Zr$_{3}$NiIr$_{2}$Al$_{3}$ (P$\bar{6}$2m, no. 189) by r2SCAN -> interband ε2 (3 eV) 17, interband ε2 (5 eV) 10
TaVRhIr (I$\bar{4}$m2, no. 119) by r2SCAN -> interband ε2 (0.5 eV) 85, interband ε2 (0.75 eV) 38, interband ε2 (1 eV) 30, interband ε2 (1.25 eV) 29, interband ε2 (1.5 eV) 32, interband ε2 (2 eV) 27
Sc$_{4}$IrCu$_{2}$Al (R$\bar{3}$m, no. 166) by r2SCAN -> interband ε2 (0.5 eV) 75, interband ε2 (0.75 eV) 44, interband ε2 (1 eV) 27, interband ε2 (1.25 eV) 18, interband ε2 (1.5 eV) 14, interband ε2 (2 eV) 16
Y$_{2}$NiAs$_{2}$ (P6$_{3}$/mmc, no. 194) by r2SCAN -> interband ε2 (3 eV) 9.9, interband ε2 (5 eV) 9.8
Mn$_{3}$ZnC$_{2}$ (P6$_{3}$/mmc, no. 194) by r2SCAN -> interband ε2 (3 eV) 13, interband ε2 (5 eV) 10
ZrRu5Al4 (P4/mmm) by r2SCAN -> interband ε2 (0.5 eV) 69, interband ε2 (0.75 eV) 23, interband ε2 (1 eV) 11, interband ε2 (1.25 eV) 8.1, interband ε2 (1.5 eV) 6.7, interband ε2 (2 eV) 9.5
V4W3Mo4 (C2/m) by r2SCAN -> interband ε2 (3 eV) 21, interband ε2 (5 eV) 19
MgPt$_{2}$Zn$_{2}$ (P4/mbm, no. 127) by r2SCAN -> interband ε2 (0.5 eV) 37, interband ε2 (0.75 eV) 47, interband ε2 (1 eV) 26, interband ε2 (1.25 eV) 30, interband ε2 (1.5 eV) 24, interband ε2 (2 eV) 13
Cu$_{3}$SiS$_{4}$ (I$\bar{4}$2m, no. 121) by r2SCAN -> interband ε2 (3 eV) 0.29, interband ε2 (5 eV) 8.7
Ni$_{2}$PtSi (Fmmm, no. 69) by r2SCAN -> interband ε2 (3 eV) 13, interband ε2 (5 eV) 7.4
Rh$_{4}$Pt$_{4}$Sb (I4/mmm, no. 139) by r2SCAN -> interband ε2 (3 eV) 14, interband ε2 (5 eV) 6.2
Ca$_{3}$Si (Pnma, no. 62) by r2SCAN -> interband ε2 (3 eV) 7.0, interband ε2 (5 eV) 4.2
CaRh2Cu4 (I4/mmm) by r2SCAN -> interband ε2 (3 eV) 13, interband ε2 (5 eV) 5.8
PdSnSe$_{4}$ (P2/m, no. 10) by r²SCAN+rVV10 -> interband ε2 (0.5 eV) 4.2, interband ε2 (0.75 eV) 11, interband ε2 (1 eV) 15, interband ε2 (1.25 eV) 23, interband ε2 (1.5 eV) 23, interband ε2 (2 eV) 22
NbWMo$_{2}$B$_{4}$ (Amm2, no. 38) by r2SCAN -> interband ε2 (3 eV) 14, interband ε2 (5 eV) 17
Ba$_{4}$AuZn$_{3}$ (Pmm2, no. 25) by r2SCAN -> interband ε2 (0.5 eV) 58, interband ε2 (0.75 eV) 33, interband ε2 (1 eV) 26, interband ε2 (1.25 eV) 24, interband ε2 (1.5 eV) 19, interband ε2 (2 eV) 12